First-principles data

CaGeSe2 [No. 31] by r2SCAN+rVV10 (remark: without LO-TO splitting) -> highest phonon wavenumber at q = 0 (without LO–TO splitting) 215 cm⁻¹
Ba4Mn3ScO12 [No. 166] by r2SCAN+U -> rms vibrational amplitude of oxygen in the c direction at 298 K 0.086 angstrom, rms displacement of O perpendicular to c at 298 K 0.084 angstrom